Computed values

La2Pd9Al (Cmmm) was studied in r2SCAN meta-GGA, where its nearest-neighbour Pd–Al distance equals 2.61 angstrom, its Pd–Pd nearest-neighbor distance equals 2.63 angstrom and its nearest-neighbour La–Pd distance equals 3.05 angstrom. Within r2SCAN meta-GGA, orthorhombic Sc<sub>7</sub>Sn<sub>3</sub> (Immm) is found to have a number of 3d electrons per scandium atom in filled states of 1.9, an occupied Sc 3d band centre relative to E<sub>F</sub> of -1.43 eV, a number of 5s electrons per tin atom in filled states of 1.4, an occupied Sn 5s band centre relative to E<sub>F</sub> of -7.96 eV, a number of 5p electrons per tin atom in filled states of 3.4 and an occupied Sn 5p band centre relative to E<sub>F</sub> of -2.67 eV.